Computed values

crystal, system, functional, remark, shift in carbon 1s binding energy from that of carbon bonded to 3 H and one C in gaseous dimethylaluminium isopropoxide [eV]
a-SiO₂ with OH coverage of 4.1 nm⁻², "C atom (bonded to 3 H and C; one of 2 alike) of intact adsorbed AlMe2(OiPr), at a coverage of 0.69/nm²", PBEsol ΔSCF on r2SCAN+rVV10 geometries, "not checked against measurements; one small patch, and a learned potential made the glass; the surface is metastable, as it has a lower form; at best metastable, as a reacted form is lower", 0.19